Simulation summary

HfPd₂Cu(110) in No. 123, 4.7-Å-thick slab
functional: r2SCAN+rVV10+SOC
remark: doubtful
density of states within about 0.2 eV of the Fermi level: 0.435 states/eV per atom

Pb₃SSe₂(010) in No. 15, 6.4-Å-thick slab
functional: DFT-r2SCAN
mean distance to the nearest neighbour: 2.946 Å
distance between the film's outermost nuclei: 4.210 Å
shortest distance between two atoms: 2.913 Å

KNaLaNbO₅ in No. 129
functional: DFT-HSE06
computed widest gap near the Fermi level: 5.088 eV
computed gap between filled and empty levels: 5.088 eV

Cs₂Mn₃Te₄ in No. 72, Bi dopant on a Te site (Bi_{Te}), site fraction 1/16
functional: PBE0
remark: not the ground state
computed gap between filled and empty levels: 1.560 eV
net spin moment of the cell: 59 μB
largest spin moment on one atom: 4.521 μB

rhombohedral Bi in No. 166
functional: optB88-vdW
remark: doubtful
density of states within about 0.4 eV of the Fermi level: 0.170 states/eV per atom

MnCoFe₆Pt₂Ni₆ in No. 8
functional: SevenNet-0 (machine-learned potential)
bulk modulus: 122 GPa

MnPd₁₀ in No. 12
functional: DFT-PBEsol
bulk modulus: 195 GPa

NpAl₄ in No. 74, In dopant on an Al site (In_{Al}) (11-fold site), 12.5% In doping
functional: mBEEF
remark: not the ground state
density of states within about 0.4 eV of the Fermi level: 0.986 states/eV per atom
spin polarisation near the Fermi level: 57.48 %
net spin moment of the cell: 8.022 μB
largest spin moment on one atom: 3.727 μB

ZrIn₂Ga in No. 139
functional: r2SCAN+SOC
density of states within about 0.2 eV of the Fermi level: 0.278 states/eV per atom
mean Fermi velocity: 7.875 10⁵ m/s

HfPt₂Se₄TeS in No. 1
functional: rev-vdW-DF2
formation energy: -0.66 eV/atom

GdCuS2 in P21/c, (110) surface, 9.3 Å film
functional: DFT-HSE06
largest spin moment on one atom: 7.018 μB

Si₄CGe₃ in No. 156, Sn dopant on a C site (Sn_{C}), site fraction 1/4
functional: DFT (LDA)
remark: doubtful: it includes the strain energy of another functional's geometry
substitution energy: -2.76 eV